Simulation summary

intermetallic LaCoRh (Imma), at the lattice parameters of LaIrRh
functional: r2SCAN
⟨dNN⟩: 2.865 angstrom
mean distance between the cobalt site and the 6 closest atoms: 2.712 angstrom

rhenium aluminum germanide (ReAlGe) (P4/nmm), at the lattice parameters of ReAlSi
functional: r2SCAN
⟨dNN⟩: 2.576 angstrom
mean distance between the germanium site and the 10 closest atoms: 2.628 angstrom

B4N3As (P3m1), +2.4% equibiaxial strain in (0001), other strain components zero
functional: r2SCAN
⟨dNN⟩: 1.628 angstrom
d_min(As–first shell): 1.886 angstrom
maximum distance from As to its first-shell neighbors: 2.086 angstrom

AlBN2 (Pc), +1.5% uniaxial strain along [001], other dimensions held
functional: r²SCAN+rVV10
⟨dNN⟩: 1.575 angstrom
d_min(Al–first shell): 1.844 angstrom
maximum distance from Al to its first-shell neighbors: 1.953 angstrom

CsCl-type ruthenium monosilicide (Pm-3m), shear strain of +2.25% between the [110] and [001] directions
functional: r2SCAN
⟨dNN⟩: 2.496 angstrom
d_min(Ru–first shell): 2.496 angstrom
maximum distance from Ru to its first-shell neighbors: 2.550 angstrom

Sr4HfGe3O12 (P-1), at the lattice parameters of Ca4HfGe3O12
functional: PBEsol
⟨dNN⟩: 1.993 angstrom
mean distance between the strontium site and the 8 closest atoms: 2.608 angstrom

indium orthoniobate (InNbO4) (P2/c), shear strain of +3% between the [100] and [010] directions
functional: HSE06
⟨dNN⟩: 1.942 angstrom
d_min(O–first shell): 1.863 angstrom
maximum distance from O to its first-shell neighbors: 2.188 angstrom

RhAsSe (Pca21), at the lattice parameters of RhAsS
functional: r2SCAN
⟨dNN⟩: 2.387 angstrom
mean distance between the selenium site and the 4 closest atoms: 2.433 angstrom

ordered In0.5Ga0.5AsO4 (P-1), at the lattice parameters of InGaSb2O8
functional: r2SCAN
⟨dNN⟩: 1.913 angstrom
mean distance between the arsenic site and the 6 closest atoms: 1.924 angstrom

lanthanum copper tin sulfide (LaCuSnS3) (Ama2), at the lattice parameters of YCuSnS3
functional: PBEsol
⟨dNN⟩: 2.479 angstrom
mean distance between the lanthanum site and the 6 closest atoms: 2.789 angstrom

tungsten niobium antimonide (W2NbSb) (P42/mmc), at the lattice parameters of Ta2NbSb
functional: r2SCAN
⟨dNN⟩: 2.699 angstrom
mean distance between the tungsten site and the 14 closest atoms: 3.062 angstrom

gallium(III) antimonide (GaSb), shear strain of +1.5% between the [110] and [001] directions
functional: r2SCAN
⟨dNN⟩: 2.648 angstrom
d_min(Sb–first shell): 2.648 angstrom
maximum distance from Sb to its first-shell neighbors: 2.664 angstrom

intermetallic Nb5Mo (Cmmm), -3.6% strain along [010], no Poisson relaxation
functional: r2SCAN
⟨dNN⟩: 2.748 angstrom
d_min(Mo–first shell): 2.721 angstrom
maximum distance from Mo to its first-shell neighbors: 2.834 angstrom

silver zinc indium selenide (AgZn2InSe4) (I-42m), at the lattice parameters of AgZn2InS4
functional: r2SCAN
⟨dNN⟩: 2.390 angstrom
mean distance between the selenium site and the 4 closest atoms: 2.426 angstrom

CdO (Fm-3m), -2.25% biaxial strain in the (110) plane, other dimensions held
functional: r2SCAN
⟨dNN⟩: 2.300 angstrom
d_min(O–first shell): 2.300 angstrom
maximum distance from O to its first-shell neighbors: 2.327 angstrom

tantalum zirconium sulfide (TaZr2S6) (P-3m1), at the lattice parameters of TaZr2Se6
functional: r²SCAN+D3(BJ)
⟨dNN⟩: 2.559 angstrom
mean distance between the sulfur site and the 3 closest atoms: 2.559 angstrom

AgCdSbO4 (I-4), at the lattice parameters of AgZnSbO4
functional: r2SCAN
⟨dNN⟩: 1.968 angstrom
mean distance between the cadmium site and the 4 closest atoms: 2.136 angstrom

intermetallic AuGa (P21/m), at the lattice parameters of AuSn
functional: PBEsol
remark: doubtful
⟨dNN⟩: 2.716 angstrom

ZrTi2S3Se3 (P3m1), at the lattice parameters of ZrSn2S3Se3
functional: r²SCAN+D3(BJ)
⟨dNN⟩: 2.569 angstrom
mean distance between the titanium site and the 6 closest atoms: 2.576 angstrom

NaTlSeTe (I212121), at the lattice parameters of NaInSeTe
functional: PBEsol
⟨dNN⟩: 2.739 angstrom
mean distance between the thallium site and the 4 closest atoms: 2.735 angstrom

ordered In0.5Al0.5P0.25Sb0.75 (Pmm2), at the lattice parameters of In2Al2AsSb3
functional: r2SCAN
⟨dNN⟩: 2.652 angstrom
mean distance between the phosphorus site and the 4 closest atoms: 2.574 angstrom

silver tetraiodocadmate (Ag2CdI4) (I-42m), +2.4% equibiaxial strain in (100), other strain components zero
functional: r2SCAN
⟨dNN⟩: 2.842 angstrom
d_min(Ag–first shell): 2.867 angstrom
maximum distance from Ag to its first-shell neighbors: 2.870 angstrom

VNb (Cmmm), on the lattice of TaNb
functional: PBEsol
⟨dNN⟩: 2.835 angstrom
mean distance between the vanadium site and the 8 closest atoms: 2.839 angstrom

InBSb2 (P-4m2), +1.6% strain along [001], no Poisson relaxation
functional: PBEsol
⟨dNN⟩: 2.475 angstrom
d_min(In–first shell): 2.776 angstrom
maximum distance from In to its first-shell neighbors: 2.776 angstrom